Calculations on an extra Bi atom in porous organosilicate glass (SiCOH) with two methyl groups to three Si (charge -1, Fermi level at mid-gap, mean over cells' lowest sites) with HSE06 on r2SCAN geometries (remark: not checked against measurements; the glass is a bond-switching model) yield a solution energy referenced to the isolated Bi atom of 2.18 eV.

With r2SCAN meta-GGA, we obtain for a Be_Al center in OsAl (Pm-3m) (rich limits set by the pure elements or spontaneous vacancies, ignoring other compounds) (remark: not checked against measurements) a Be impurity formation energy in the Os-rich limit, referenced to bulk Be of 0.38 eV and a Be impurity formation energy in the Al-rich limit, referenced to bulk Be of 1.27 eV.

With r2SCAN+rVV10 on rescaled r2SCAN geometries, we obtain for one sulfur atom captured by a single vacancy in Pt (Fm-3m) (S next to 8 Pt, including the vacancy's formation, S taken from S2 gas) (remark: not checked against measurements; run without spin, though r2SCAN would give the crystal moments) an energy of solution ΔE_sol (ZPE not included) of 0.41 eV and a heat of solution with the ZPE correction calculated in r2SCAN of 0.43 eV.

With rev-vdW-DF2 on r2SCAN+rVV10 geometries, we obtain for one NO molecule in vitreous As2Se3 (at one cell's lowest site, centred 3.03 Å from the nearest atom of the undisturbed glass, closest contact N to As 2.83 Å) (remark: not checked against measurements; a learned potential made the glass; the search can miss sites where the gas takes an electron or reacts) a gas insertion energy E_ins (w.r.t. the free gas, negative for binding) of -0.37 eV.

Calculations on an Y_Cu center in Cu (Fm-3m) with RPBE on r2SCAN geometries (remark: not checked against measurements) yield a dissolution energy of Y, referenced to bulk Y of 0.58 eV.

Calculations on interstitial Ge in amorphous Zr2Al2O7 (charge +1, Fermi level at mid-gap, mean over cells' lowest sites) with PBEsol on r2SCAN geometries (remark: not checked against measurements; a learned potential made the glass; charge or spin leaves the guest in some cells) yield a dissolution energy relative to bulk Ge of 1.94 eV and a solution energy referenced to the isolated Ge atom of -2.21 eV.

With r2SCAN+rVV10 on r2SCAN geometries, we obtain for interstitial Ir in amorphous TiO2 (charge +2, Fermi level at mid-gap, mean over cells' lowest sites) (remark: not checked against measurements; a learned potential made the glass) a dissolution energy relative to bulk Ir of 1.01 eV and a solution energy referenced to the isolated Ir atom of -6.57 eV.

With PBEsol on r2SCAN geometries, we obtain for a single La interstitial in bond-switching amorphous SiO2 of ordinary density (charge +2, Fermi level at mid-gap, mean over cells' lowest sites) (remark: not checked against measurements; the glass is a bond-switching model) a dissolution energy relative to bulk La of -0.31 eV and a solution energy referenced to the isolated La atom of -5.05 eV.

With RPBE on r2SCAN geometries, we obtain for a Nb_Cu center in CuAl2 (I4/mcm) (remark: not checked against measurements) a dissolution energy of Nb with elemental bulk Nb and Cu as reference states of 1.57 eV.

With r2SCAN+rVV10 on r2SCAN geometries, we obtain for a-SiOₓ with x = 1.75 and one extra Ga atom (charge +3, Fermi level at mid-gap, mean over cells' lowest sites) (remark: not checked against measurements; the glass is a bond-switching model) a dissolution energy relative to bulk Ga of 6.74 eV and a solution energy referenced to the isolated Ga atom of 3.71 eV.

With r2SCAN meta-GGA, we obtain for B trapped at a vacancy of Ti in TiSi2 (Cmcm) (B next to 3 Si and 3 Ti, host Si displaced off the lattice sites, including the vacancy's formation, B taken from B2H6 with release of H2, removed Ti referred to the pure element) (remark: not checked against measurements) an energy of solution ΔE_sol (ZPE not included) of 4.59 eV and a solution energy E_sol including zero-point energy of 4.24 eV.

Calculations on interstitial Ar in TaN (P-6m2) (most stable site, Ar takes a site of N and pushes that atom out, Ar next to 6 Ta and 4 N, host N displaced off the lattice sites, Ar taken from Ar gas) with r2SCAN+rVV10 on rescaled r2SCAN geometries (remark: not checked against measurements; the small cell strains the interstitial, raising its energy; a lower, broken-up form of the interstitial isn't counted) yield an energy of solution ΔE_sol (ZPE not included) of 16.99 eV and a heat of solution with the ZPE correction calculated in r2SCAN of 17.07 eV.

Calculations on C trapped at a vacancy of Si in NiSi2 (Fm-3m) (C next to 4 Si, one Ni atom moved from its own site to a site of Si, including the vacancy's formation, C taken from diamond, removed Si referred to the pure element) with r2SCAN+rVV10 on rescaled r2SCAN geometries (remark: not checked against measurements) yield an energy of solution ΔE_sol (ZPE not included) of 3.04 eV.

Calculations on a Sn_Al center in ScAl (Pm-3m) (rich limits set by the pure elements or spontaneous vacancies, ignoring other compounds) with PBEsol on r2SCAN geometries (remark: not checked against measurements) yield a Sn impurity formation energy in the Sc-rich limit, referenced to bulk Sn of -0.92 eV and a Sn impurity formation energy in the Al-rich limit, referenced to bulk Sn of 0.01 eV.

With PBEsol on r2SCAN geometries, we obtain for a Be_Si center in IrSi (Pnma) (rich limits set by the pure elements or spontaneous vacancies, ignoring other compounds) (remark: not checked against measurements) a Be impurity formation energy in the Ir-rich limit, referenced to bulk Be of -0.23 eV and a Be impurity formation energy in the Si-rich limit, referenced to bulk Be of 1.22 eV.

With PBEsol on r2SCAN geometries, we obtain for an extra W atom in organosilicate glass (SiCOH) with CH2 as a quarter of its bridges (charge +2, Fermi level at mid-gap, mean over cells' lowest sites) (remark: not checked against measurements; the glass is a bond-switching model) a dissolution energy relative to bulk W of 8.05 eV and a solution energy referenced to the isolated W atom of -1.10 eV.